AlB2-type ScB2, Ba substitutional on Sc (Ba(Sc)), 1 out of 8 / LDA / density of states N(E) averaged over approximately E_F ± 0.4 eV 0.383 states/eV per atom